Formula, Space group, Case, Functional, Remark, Ordinary weak-field Hall coefficient at 295 K (negative if electron-like) [×10⁻¹⁰ m³/C]
B2 ScAg, Pm-3m, r2SCAN structure, LAK + Boltzmann transport with a constant mean free path, the same calculation in r2SCAN missed its lab check, 0.550